| compound | symmetry | case | functional | result |
|---|---|---|---|---|
| Ti2N2O | Cmc21 | - | MACE-MPA-0 (machine-learned potential) | lowest zone-center optical phonon frequency (negative if imaginary) 80.09 cm⁻¹ |
| CdZnSSe | P3m1 | -1.5% biaxial strain in the (0001) plane | DFT (LDA) | lowest zone-center optical phonon frequency (negative if imaginary) 43.88 cm⁻¹ |
| AsLaO<sub>6</sub>Ti | P312 | fixed LaTiSbO<sub>6</sub> cell | DFT (PBE) | lowest zone-center optical phonon frequency (negative if imaginary) 83.69 cm⁻¹; mean clamped-ion dielectric constant 4.824; static refractive index n(0) averaged over directions 2.196; birefringence Δn (n<sub>e</sub> − n<sub>o</sub>) -0.268 |
| MoS<sub>4</sub>W | P-6m2 | (0001) in-plane biaxial strain of +2.25%, no out-of-plane cell relaxation | optB88-vdW | lowest zone-center optical phonon frequency (negative if imaginary) 29.30 cm⁻¹ |